Computed values

Calculations on PdTiGe (space group Pnma, orthorhombic) with DFT (r2SCAN) yield a volume-normalised absorption cross-section of a small spherical particle in water over 400–700 nm of 15 μm²/μm³ and a volume-normalised absorption cross-section of a small spherical particle in water over 700–1350 nm of 3.7 μm²/μm³.
Calculations on PtPdLaGe2 (space group P4/nmm, tetragonal) with DFT (r2SCAN) yield a volume-normalised absorption cross-section of a small spherical particle in water over 400–700 nm of 23 μm²/μm³ and a volume-normalised absorption cross-section of a small spherical particle in water over 700–1350 nm of 6.4 μm²/μm³.
With DFT (r2SCAN), we obtain for Mo2Zn9Al3 (space group P-3m1) a volume-normalised absorption cross-section of a small spherical particle in water over 400–700 nm of 8.0 μm²/μm³ and a volume-normalised absorption cross-section of a small spherical particle in water over 700–1350 nm of 7.7 μm²/μm³.
With DFT (r2SCAN), we obtain for GaCa (space group Pnma, orthorhombic) a volume-normalised absorption cross-section of a small spherical particle in water over 400–700 nm of 26 μm²/μm³ and a volume-normalised absorption cross-section of a small spherical particle in water over 700–1350 nm of 7.0 μm²/μm³.
Calculations on Sn2RhSr2 (space group C2/m, monoclinic) with DFT (r2SCAN) yield a volume-normalised absorption cross-section of a small spherical particle in water over 400–700 nm of 24 μm²/μm³ and a volume-normalised absorption cross-section of a small spherical particle in water over 700–1350 nm of 8.0 μm²/μm³.
With DFT (r2SCAN), we obtain for AlZn6AgBa2 (space group C2/m, monoclinic) a volume-normalised absorption cross-section of a small spherical particle in water over 400–700 nm of 19 μm²/μm³ and a volume-normalised absorption cross-section of a small spherical particle in water over 700–1350 nm of 4.2 μm²/μm³.
Calculations on Pd9Ca2Ba (space group R-3m, rhombohedral) with DFT (r2SCAN) yield a volume-normalised absorption cross-section of a small spherical particle in water over 400–700 nm of 19 μm²/μm³ and a volume-normalised absorption cross-section of a small spherical particle in water over 700–1350 nm of 5.5 μm²/μm³.
Calculations on MnNi8 (space group I4/mmm) with DFT (r2SCAN) yield a volume-normalised absorption cross-section of a small spherical particle in water over 400–700 nm of 13 μm²/μm³ and a volume-normalised absorption cross-section of a small spherical particle in water over 700–1350 nm of 4.5 μm²/μm³.
With DFT (r2SCAN), we obtain for SnPdAs (space group F-43m, cubic) a volume-normalised absorption cross-section of a small spherical particle in water over 400–700 nm of 13 μm²/μm³ and a volume-normalised absorption cross-section of a small spherical particle in water over 700–1350 nm of 6.6 μm²/μm³.
Calculations on In3Au2Sc3 (space group P-62m, hexagonal) with DFT (r2SCAN) yield a volume-normalised absorption cross-section of a small spherical particle in water over 400–700 nm of 17 μm²/μm³ and a volume-normalised absorption cross-section of a small spherical particle in water over 700–1350 nm of 4.7 μm²/μm³.
With DFT (r2SCAN), we obtain for Au5Sb (space group P-62m, hexagonal) a volume-normalised absorption cross-section of a small spherical particle in water over 400–700 nm of 16 μm²/μm³ and a volume-normalised absorption cross-section of a small spherical particle in water over 700–1350 nm of 3.0 μm²/μm³.
With DFT (r2SCAN), we obtain for GaZn7Cu5 (space group Imm2, orthorhombic) a volume-normalised absorption cross-section of a small spherical particle in water over 400–700 nm of 9.2 μm²/μm³ and a volume-normalised absorption cross-section of a small spherical particle in water over 700–1350 nm of 1.9 μm²/μm³.